Q: What does rev-vdW-DF2 give for the point defect Pt_Ru in tetragonal Al2Ru2LaB (space group P4/mmm) (1 in 8)?
A: The mean density of states in a window of roughly ±0.4 eV centred on E_F is 0.399 states/eV per atom.

Q: What does GGA-PBEsol give for the point defect P_C (site 2 of 6) in trigonal NbSiC2 (space group P3m1) (1 in 18)?
A: The mean density of states in a window of roughly ±0.4 eV centred on E_F is 0.384 states/eV per atom.

Q: What does TPSS give for rock-salt tantalum monocarbide (space group Fm-3m)?
A: The mean density of states in a window of roughly ±0.4 eV centred on E_F is 0.305 states/eV per atom.

Q: What does r²SCAN give for the neutral point defect H_i in D022 Ni3V (36-atom cell)?
A: The mean density of states in a window of roughly ±0.4 eV centred on E_F is 0.720 states/eV per atom.